At the HSE06 level, a (11-20)-oriented surface of Cu3Al4 intermetallic (No. 160) (5.5 Å thin film) shows a calculated band gap of 0.00 eV.
According to PBEsol, a (001)-oriented surface of Mo5Al3 intermetallic (No. 140) (6.6 Å thin film) has a calculated band gap of 0.00 eV.
According to rVV10, a 2D sheet of TaMoS3Se (No. 8) (1 monolayer) has a calculated band gap of 0.00 eV.
According to HSE06, Ag3Cd intermetallic (No. 221) has a calculated band gap of 0.00 eV.